r2SCAN run on InAlAsSb [Pmm2] finished: average volume per atom = 28.6 Å3/atom
SevenNet-0 (machine-learned potential) run on YV2Ge2 [I4/mmm] finished: VRH shear modulus G = 15.28 GPa, Hill-averaged Young's modulus = 43.81 GPa, single-crystal elastic constant C11 = 107.8 GPa, single-crystal elastic constant C12 = 106.8 GPa, single-crystal elastic constant C13 = 98.77 GPa, single-crystal elastic constant C33 = 186.4 GPa
r2SCAN run on MgAg2GeS4 [P-42m] finished: density ρ = 4.102 g/cm³, mean nearest-neighbour (NN) spacing = 2.343 Å, cell length a = 5.499 Å, lattice parameter c = 5.903 Å, average distance from the Ge site to its 4 nearest neighbors = 2.239 Å
PBEsol run on rock salt tin monophosphide (remark: without LO-TO splitting) finished: highest Γ-point phonon frequency = 135 cm^-1
r2SCAN+D3(BJ) run on BiSc3Se6 [Pm] (remark: without LO-TO splitting) finished: highest Γ-point phonon frequency = 289 cm^-1
SevenNet-l3i5+D3(BJ) (machine-learned potential) run on Ba2CaCdC4O12 [Pm] finished: enthalpy of formation = -2.09 eV per atom
r2SCAN+rVV10 run on Ti2SSeTe2 [P3m1], (0001)-plane biaxial strain: -3.6%, cell clamped out of plane finished: mean nearest-neighbour (NN) spacing = 2.548 Å, shortest bond length from S to its first coordination sphere = 2.383 Å, longest S bond length in the first coordination shell = 2.383 Å
AM05 run on CuGe2P3 [Cm] finished: density of states N(E) averaged over approximately EF ± 0.4 eV = 0.110 states/eV per atom